First-principles data

Calculations on Fe at the C position in 3C-SiC (F-43m) (charge state +3, 3 unpaired electrons, off-site Fe resembling a vacancy-interstitial pair, free-carrier scattering neglected, defect concentration 1 × 10²⁰ cm⁻³) with PBEsol (partly with r²SCAN force constants) + T-matrix and Boltzmann transport (remark: the same calculation in r2SCAN missed its lab check on dopants that give free carriers; the defect's scattering is probably a little low; leaves out scattering by the defect's spin or reorientation; may not be converged in the phonon mesh; from a small supercell, whose images affect the defect strongly) yield a kL (T = 300 K, boundary scattering length 20 nm) of 24.7 W/(m·K), a kL (T = 300 K, boundary scattering length 100 nm) of 45.4 W/(m·K) and a kL (T = 300 K, boundary scattering length 1000 nm) of 69.2 W/(m·K).
With r²SCAN + T-matrix and Boltzmann transport, we obtain for Sr on Ga's site in ZnInGaO4 (R3m) (ordered model, charge -1, no free-carrier scattering, 1e20 defects/cm³, averaged over directions) (remark: this method missed its lab check on dopants that give free carriers; the defect's scattering is probably a little low; the real, disordered material conducts heat much less well) a κ_lat(200 K) of 28.7 W/(m·K), a κ_lat(400 K) of 13.5 W/(m·K) and a κ_lat(600 K) of 8.89 W/(m·K).
Calculations on aqueous Si(CH3)2-O in the ring Si(CH3)2O(SiH2O) (initial state, bond at the dash not yet attacked) with ωB97M-V/SMD//B3LYP-D4 yield a Si–O(leaving group) Wiberg bond index of 0.67, a net atomic charge of the silicon centre from intrinsic atomic orbitals of 1.71 e, an intrinsic atomic orbital (IAO) charge of the departing oxygen of -1.05 e, an orbital energy of the HOMO of -10.425 eV and an ε_LUMO (orbital may be diffuse) of 1.013 eV.
Calculations on the electron-induced fragmentation of a free BCl₂(NiPr₂) molecule into BCl₂ + NiPr₂⁺ + 2e⁻ with the ion in a rearranged structure with PBE0-D3(BJ)//ωB97X-D3(BJ) (remark: not checked against measurements) yield a thermochemical threshold Eth(0 K) of 9.68 eV.
Calculations on [Ru(C₁₀H₁₃N₂O₈)(H₂O)] in water (octahedral, doublet, ligand bound by 2 amine N and 3 carboxyl O, protonated at carboxyl O; ligand, in any protonation state: ethylenediaminetetraacetate) with ωB97M-V/SMD//B3LYP-D4 with no outer waters yield an orbital energy of the HOMO of -9.083 eV, an ε_LUMO (orbital may be diffuse) of -0.885 eV, a continuum solvation energy of -229.3 kJ/mol and a dipole moment of 17.94 D.
Calculations on an H atom (neighbours Zn at 1.63 Å (which has 2 O), Zn at 1.69 Å (3 O); nearest O at 2.59 and 2.66 Å) at an O vacancy holding one H (charge 0; as H on metal; the missing O was bonded to 1 Ga and 3 Zn; nearest metals Zn at 1.6 Å, Ga at 1.8 Å, Zn at 2.2 Å, Zn at 2.7 Å and Zn at 3.5 Å) in a-InGaZnO (In:Ga:Zn = 1:3:6) with DFT-r2SCAN (remark: a learned potential made the glass; this form is never the stable one in HSE06) yield a local s spin magnetization inside the PAW sphere of 0.040 electrons.
Calculations on a vacuum-separated ZrO₂ (101) slab containing 8 cation planes and constructed from the non-centrosymmetric orthorhombic structure (space group Pca2_1) (c as the polar axis, uptake of 1 HF per surface in a 37 Å² cell) with r²SCAN+rVV10 (remark: not checked against measurements; it may have no barrier to the lower form; only metastable) yield an average M–(μ_2-OH) bond length at the P− surface of 2.21 angstrom and a mean atoms-in-molecules (AIM) charge of OH shared by 2 cations on the negatively poled face of -0.68 e.
Calculations on Fe on Ga's site next to Mg on Ga's site in wurtzite GaN (P63mc) (charge 0, spin 2, about Cs symmetry, nucleus: Fe with 4 N at 1.85 to 1.93 Å, part of the defect and with the most spin) with r²SCAN on HSE06 geometries (remark: transition-metal guests' couplings missed their lab check; the orbital term is left out, and may be large) yield an isotropic hyperfine constant a of iron-57 of -10.4 MHz and an iron-57 axial hyperfine constant (A∥ − A_iso)/2 of -1.47 MHz.
Calculations on one N2 molecule in Y₂O₃ (amorphous) (single-cell bottleneck, center-to-nearest-atom distance 1.82 Å in the pristine glass, closest approach 2.18 Å between N and O, evaluated at the transition state) with r²SCAN+rVV10 (remark: a learned potential made the glass; bonds of the glass change; the gas is partly an ion, which semilocal DFT favours; a lower path may be missing) yield a molecular Bader charge of -0.35 e, an intramolecular bond distance of 1.129 angstrom, a max. glass-atom displacement of 0.69 angstrom and a host strain energy of 1.51 eV.
With DD-PBE0 on r²SCAN geometries, we obtain for cobalt interstitial in amorphous Zn₂SiO₄ (mean of per-cell minimum-energy sites) (remark: not checked against measurements; a learned potential made the glass) a (3+/2+) charge transition level above the VBM of 1.10 eV.
With DFT (LDA), we obtain for polar orthorhombic (Pca21) Hf₀.₅Zr₀.₅O₂ with Sr on 6.25% of the cation sites and compensating vacancies on 3.12% of the O sites (epitaxially strained to the (111) plane of the polar phase at -2% biaxial strain, in its own lowest-energy orientation, single Hf₁₅Zr₁₅Sr₂O₆₂ SQS) (remark: not checked against measurements) an energy difference from the polar Pca2_1 film, E − E_film(Pca2_1) of 0.0 meV per formula unit.
Calculations on the reaction Al(CH3CH(CH2)CH3)3Cl* + Ni(tmeda)Cl* → Ni(CH3CH(CH2)CH3)(tmeda)Cl* + Al(CH3CH(CH2)CH3)2Cl* on Al-terminated Ni2Al3(10-11) (tmeda: tetramethylethylenediamine) with harmonic transition-state theory on r²SCAN+rVV10//rev-vdW-DF2 (remark: the same calculation in rev-vdW-DF2 missed its lab check on barriers; may include the slab's own magnetism; only an estimate, as no saddle converged; further bonds break past the saddle) yield a log₁₀(k_−1/s⁻¹), reverse step, per site with θ = 1 for each reacting adsorbate, T = 300 °C of 10.2.